Computed values

When neutral V_Nb in Nb2F5 in Im-3m, No. 229 (42-atom supercell, Nb-rich conditions) is calculated with AM05 (remark: doubtful: it includes the strain energy of another functional's geometry), the ΔE_f is 3.97 eV. We ran DFT-HSE06 on neutral V_Na in NaAlH4 in I41/a, No. 88 (60-atom supercell, referenced to the pure elements) (remark: doubtful: it includes the strain energy of another functional's geometry) and found that its ΔE_f is 4.68 eV. When neutral V_In (next to 4 As) in In4Ga2PAs5 in C2, No. 5 (36-atom supercell, referenced to the pure elements) is calculated with r2SCAN+rVV10, the ΔE_f is 3.56 eV. When neutral Ir_Zn in ZnIrF6 in R-3, No. 148 (32-atom supercell, referenced to the pure elements) is calculated with DFT-PBEsol, the ΔE_f is 3.98 eV. We ran PET-MAD-S 1.6 (machine-learned potential) on neutral V_Te in CsAuTe2Se in C2/c, No. 15 (40-atom supercell, referenced to the pure elements) and found that its ΔE_f is 0.46 eV. When neutral V_Si (site 2 of 4) in TaSi2C3 in Cm, No. 8 (36-atom supercell, referenced to the pure elements) is calculated with DFT-HSE06 (remark: doubtful: it includes the strain energy of another functional's geometry), the ΔE_f is 2.77 eV. We ran PET-OMat-S (machine-learned potential) on neutral P_i in In6PAs3Sb2 in P-4m2, No. 115 (24-atom supercell, referenced to the pure elements) and found that its ΔE_f is 1.79 eV. When neutral Mg_Ag in BaMg6Ag2 in P4/mmm, No. 123 (36-atom supercell, referenced to the pure elements) is calculated with optB88-vdW (remark: doubtful: it includes the strain energy of another functional's geometry), the ΔE_f is 0.59 eV. When neutral V_O (next to 1 Fe) in K2TiFeO6 in P4mm, No. 99 (40-atom supercell, referenced to the pure elements) is calculated with DFT-HSE06 (remark: doubtful: it includes the strain energy of another functional's geometry), the ΔE_f is 0.02 eV. When neutral Mo_i in Ta2Nb2MoP5 in P-6m2, No. 187 (30-atom supercell, referenced to the pure elements) is calculated with DFT-PBEsol, the ΔE_f is 6.42 eV. We ran DFT-PBEsol on neutral V_W (6-fold site) in Ta2WAlC2 in P3m1, No. 156 (48-atom supercell, referenced to the pure elements) and found that its ΔE_f is 0.39 eV. We ran SevenNet-0 (machine-learned potential) on neutral As_i in In3Al2P2As3 in Imm2, No. 44 (30-atom supercell, referenced to the pure elements) and found that its ΔE_f is 1.75 eV. When a neutral Co-on-Pd antisite in Sc3Co2Pd in P4/mmm (24-atom cell, from the pure elements) is calculated with DFT-r2SCAN, the ΔE_f is 1.48 eV. When neutral S_Cd (next to 1 S and 3 Se) in Cd5ZnS2Se4 in P31m, No. 157 (36-atom supercell, referenced to the pure elements) is calculated with WC (remark: doubtful: it includes the strain energy of another functional's geometry), the ΔE_f is 3.26 eV. When neutral C_i in Pt6ZnSb in P4/mmm, No. 123 (32-atom supercell, referenced to the pure elements) is calculated with r2SCAN+SOC (remark: doubtful: it includes the strain energy of another functional's geometry), the ΔE_f is 2.60 eV. We ran DFT-r2SCAN on neutral V_Rb (6-fold site) in Rb4MnBr6 in R-3c, No. 167 (44-atom supercell, referenced to the pure elements) and found that its ΔE_f is 4.17 eV.